DFT results

With r²SCAN+rVV10, we obtain for the etch step (*Si)SiCl3 → *SiCl + SiCl2(g) (SiCl2 leaving; once the site has reacted with 2 Cl2) on Si0.5Ge0.5(100)-(2×1), with one Cl on each dimer atom (1.22 nm² cell) (remark: this method missed its lab check on desorption; includes the strain of a crowded layer; one random arrangement of the alloy) a reaction energy (to the separated products) of 0.97 eV.

Calculations on AlAu (space group P2$_1$/m) (r2SCAN cell and atomic positions, with c > a > b) with r²SCAN yield a product ρλ of resistivity and mean free path (constant mean free path, from the conductivity's mean over directions) of 13.6 ×10⁻¹⁶ Ω m².

With r²SCAN+rVV10, we obtain for SiH3(NMe2) adsorbed on β-Si3N4(0001) with 6.0 NH2 and 6.0 NH per nm² (coverage 0.67 per nm², intact) a shortest hydrogen bond (N-H···N, from the surface's H to the acceptor) of 2.20 Å and a largest change in Si-H bond length on adsorption of 0.011 Å.

Calculations on vacancy-compensated Ca-doped Pca2₁ ZrO$_2$, Ca on 3.12% of cation sites and vacancies on 1.56% of O sites ((001) film, -3% biaxial strain, one Zr$_{31}$CaO$_{63}$ SQS, lowest-barrier unconstrained switching path found, 32 f.u.) with HSE06 on r²SCAN+rVV10 geometries yield a calculated band gap (at the transition state) of 5.14 eV.

With HISS, we obtain for an O vacancy near the interface of Si4O5N2 on Si(001) (2.8 Å into the amorphous Si4O5N2 from interface 1, at a site bonded to 2 Si) (remark: one site in one model; shallow levels aren't counted; includes a wider rearrangement of the stack) a stable charge across the gap of Si of 0.00 e.

Calculations on rutile-structured TiO$_2$ with 2 aluminum substituted for titanium and 1 missing oxygen atom per 8 formula units (min-energy config. found, (110) film, 50% of full strain to RuO$_2$ lattice, SG Cm, ideal rutile axes, a ≤ b) with LDA (remark: not checked against measurements) yield a lattice constant a of 4.467 Å, a lattice constant b of 4.467 Å, a lattice constant c of 3.003 Å, a volume per formula unit of 29.94 Å³ and a largest deviation of a cell angle from 90° of 1.7 degrees.

Calculations on the gas-phase reaction GeMe3(acac) → GeMe3 + acac (acac: acetylacetonato) with a collision-limit estimate on r²SCAN-D4//PBE0-D3(BJ) (remark: not checked against measurements) yield a log10 of an upper bound on the high-pressure rate constant in s⁻¹ (200 °C) of -14.0, a log10 of an upper bound on the high-pressure rate constant in s⁻¹ (300 °C) of -8.0 and a log10 of an upper bound on the high-pressure rate constant in s⁻¹ (400 °C) of -3.9.

With DLPNO-CCSD(T)/CBS//B3LYP-D4 plus ωB97M-V/SMD solvation, we obtain for In–N bond cleavage in [In(OH)$_3$–NH$_2$]⁻ (a cluster model of InN in alkaline solution) by aqueous OH⁻ (3 additional explicit water molecules, 1 M etchant, hydrolysis) (remark: this method missed its lab check; the change with temperature is unreliable; continuum solvation is poor at so high a charge; the metal has fewer neighbors than in many solids, so may react far more easily than its film; the metal may hold too few waters; ωB97M-V's barriers on metals are below measured ones) a log10 of the Eyring rate per bond in s⁻¹ (80 °C, 1 mol/L of etchant) of 9.9.